Compound; Space group; Theory; Calculated maximum gap around the Fermi energy [eV]; Calculated gap between the highest occupied and lowest unoccupied levels [eV]
MoS₂Se₆W₃; #8; vdW-DF-cx; 0.979; 0.979